First-principles data

formula; symmetry; system; method; remark; result
WMo2Se4Te2; #156; -; HSE06+D3; -; electron effective mass m* 0.59 mₑ
LuAgSe2; #113; -; r²SCAN; without LO-TO splitting; top zone-centre optical mode 198 cm⁻¹
MgAu2CoC; #123; -; r²SCAN; -; calculated Eg 0.00 eV
MnBeZn2S4; #121; -; GGA-PBEsol; -; E_f -0.78 eV per atom
Sn3Ge2Si; #156; ε_biax = +1.5% in the (0001) plane, all other strains zero; r²SCAN; -; calculated Eg 0.00 eV
Cr2TaNbC4; #74; 62% unlike-species pairs, Imma ordering; optPBE-vdW; not the ground state; "DOS within ~0.4 eV of EF 0.571 states/eV per atom; spin polarisation in the vicinity of the Fermi level 39.80 %; highest spin moment of any atom 2.104 μ_B"
FeSiO3; Pmma; -; HSE; -; magnetic moment per atom 0.80 μ_B/atom
W2MoNi; #225; -; EAM (force field); -; lowest zone-center optical phonon frequency (negative if imaginary) 189.5 cm⁻¹